Computed values

| Crystal | Symmetry | Functional | net magnetization [μ_B/atom] |
|---|---|---|---|
| lithium beryllium nitride LiBeN | #166 | r²SCAN | 0.00 |
| rubidium palladium antimonide Rb2Pd3Sb | #166 | r²SCAN | 0.00 |
| Cd2GeO4 (cadmium orthogermanate) | #63 | r²SCAN | 0.00 |
| Li4Re4O7SeF16 | #6 | r2SCAN+rVV10 | 0.00 |